In3Ir (P42/mnm, No. 136), Tl-on-In substitution (Tl_{In}) (2-fold site), 1 in 24 / SG4 / density of states within about 0.4 eV of the Fermi energy: 0.316 states/eV per atom